First-principles data

Al₄As₅Ga in I4̄m2 was studied in DFT (PBEsol), where its bulk modulus equals 72 GPa.